First-principles data

Within GGA-PBE, AlAs2CaLi (space group Pmmm) (lattice fixed to that of LiCaAlP2) is found to have a mean nearest-neighbor separation of 2.563 Å and an As-site bond length averaged over the 4 nearest neighbours of 2.467 Å. Within PET-MAD-S 1.6 (machine-learned potential), Ge5SiC2 (space group R3m) (+1% biaxial strain in the (0001) plane) is found to have a cell volume per atom of 16.9 Å³ per atom. 2H-silicon carbide was studied in DFT-LDA, where its E − E(R3m) equals 3.39 meV/atom. A sheet of ordered TiS1.5Se0.5 was studied in DFT-LDA, where its CBM depth below vacuum equals 6.09 eV. Within DFT-LDA, NaCl-type tin monophosphide is found to have an electronic DOS in a window of about ±0.2 eV centered on the Fermi energy of 0.322 states/eV per atom and an average v_F of 13.97 10⁵ m/s. Within revTPSS, B2 IrAl (space group Pm-3m) (at 6 GPa) is found to have an electronic DOS in a window of about ±0.2 eV centered on the Fermi energy of 0.233 states/eV per atom and an average v_F of 5.005 10⁵ m/s. Within GGA-PBEsol, CdS2Sn (space group P4mm) (pressure: 1 GPa) (remark: doubtful) is found to have an electronic DOS in a window of about ±0.2 eV centered on the Fermi energy of 0.198 states/eV per atom. Within GLLB-SC, ordered AlP0.5Sb0.5 (space group R3m) is found to have a calculated energy gap of 1.24 eV. Co9MoTa2 (space group R3m) (+1.6% equibiaxial strain in (0001)) was studied in LAK, where its calculated energy gap equals 0.00 eV. Within GGA-PBE, alpha-quartz silica is found to have a m_e* of 0.50 mₑ. Measurements on SiO2 (amorphous) find an electron mass of 0.5 m_e (film, tunnelling effective mass, thermally grown thin oxide, Fowler-Nordheim tunnelling). Within SCAN, BrCl5Pb3 (space group Cmc21) (pressure: 4.5 GPa) (remark: doubtful) is found to have a m_h* (harmonic average over directions) of 4.153 mₑ. Ba2H3NO6 (space group P-62m) (lattice fixed to that of Sr2H3NO6) was studied in r²SCAN, where its mean nearest-neighbor separation equals 1.336 Å and its Ba-site bond length averaged over the 15 nearest neighbours equals 2.805 Å. Within AM05, ordered Ta0.5Nb0.5N (space group Pmm2) (pressure: 6 GPa) is found to have a cell volume per atom of 10.4 Å³ per atom. O6TiY3 (space group P-62m) (+1.5% equibiaxial strain in (0001)) was studied in MACE-MPA-0 (machine-learned potential), where its strain-induced change in total energy equals 2.950 meV/atom and its average of the two in-plane principal stresses (tension taken as positive) equals 1.748 GPa. Within r²SCAN, SnSi5C4Ge2 (space group Cm) (+2.25% biaxial strain in the (010) plane) (remark: doubtful) is found to have a strain-induced change in total energy of 14.10 meV/atom. WC-type niobium nitride (-1.2% equibiaxial strain in (10-10)) was studied in GGA-PBE, where its electronic DOS in a window of about ±0.2 eV centered on the Fermi energy equals 0.118 states/eV per atom, its strain-induced change in total energy equals 7.257 meV/atom and its average of the two in-plane principal stresses (tension taken as positive) equals -8.815 GPa.